Calculated properties

| Crystal | Symmetry | Case | Functional | Remark | Result |
|---|---|---|---|---|---|
| TaRu2Co | P4/mmm | - | DFT-PBEsol | - | density of states within about 0.2 eV of the Fermi energy 1.091 states/eV per atom; mean Fermi speed 3.964 10⁵ m/s; shear modulus (VRH average) 138.1 GPa; Young's modulus (Voigt–Reuss–Hill average) 358.2 GPa; elastic constant C11 408.4 GPa; elastic constant C12 224.8 GPa |
| AlSc3O6 | Cm | - | DFT-PBE | - | directionally averaged hole effective mass (harmonic mean) 2.510 m₀ |
| Sn₂HfS₅Se | - | isolated sheet | GLLB-SC | - | calculated direct band gap 1.945 eV |
| Al₃In₂BN₆ | Cm | - | DFT (LDA) | doubtful | directionally averaged hole effective mass (harmonic mean) 0.680 m₀ |